When WNbTa2 in P4/mmm is calculated with r²SCAN, the electrons per atom (filled shells, Ta 5d) is 4.0, the band centre from the Fermi level (filled shells, Ta 5d) is -1.89 eV, the electrons per atom (filled shells, Nb 4d) is 4.3, the band centre from the Fermi level (filled shells, Nb 4d) is -1.68 eV, the electrons per atom (filled shells, W 5d) is 5.0 and the band centre from the Fermi level (filled shells, W 5d) is -2.05 eV.
When LiSc3Ru2 in P4/mmm is calculated with r²SCAN, the electrons per atom (filled shells, Sc 3d) is 1.8, the band centre from the Fermi level (filled shells, Sc 3d) is -1.74 eV, the electrons per atom (filled shells, Ru 4d) is 7.6 and the band centre from the Fermi level (filled shells, Ru 4d) is -1.97 eV.
We ran r²SCAN on Zn3P2S8 in P-4n2 and found that its electrons per atom (filled shells, Zn 3d) is 10, its band centre from the valence band top (filled shells, Zn 3d) is -6.44 eV, its electrons per atom (filled shells, P 3p) is 2.8, its electrons per atom (filled shells, S 3p) is 4.7 and its band centre from the valence band top (filled shells, S 3p) is -2.67 eV.
When C18H14N2O5 in Cmc2_1 is calculated with r2SCAN+rVV10, the electrons per atom (filled shells, C 2p) is 2.7, the band centre from the valence band top (filled shells, C 2p) is -4.79 eV, the electrons per atom (filled shells, H 1s) is 0.7, the band centre from the valence band top (filled shells, H 1s) is -5.25 eV, the electrons per atom (filled shells, O 2p) is 4.4 and the band centre from the valence band top (filled shells, O 2p) is -3.96 eV.